* gas-phase reaction ReBr3 → ReBr2 + Br: a collision-limit estimate on CCSD(T)//PBE0-D3(BJ) (remark: not checked against measurements) log10 of the upper limit to the high-pressure-limit rate constant (s⁻¹) at 200 °C -12.3, log10 of the upper limit to the high-pressure-limit rate constant (s⁻¹) at 300 °C -7.5, log10 of the upper limit to the high-pressure-limit rate constant (s⁻¹) at 400 °C -4.1
* gas-phase reaction Sc(nPr)Cl2 → ScCl2 + nPr: a collision-limit estimate on ωB97M(2)//PBE0-D3(BJ) (remark: not checked against measurements) log10 of the upper limit to the high-pressure-limit rate constant (s⁻¹) at 200 °C -12.1, log10 of the upper limit to the high-pressure-limit rate constant (s⁻¹) at 300 °C -6.5, log10 of the upper limit to the high-pressure-limit rate constant (s⁻¹) at 400 °C -2.7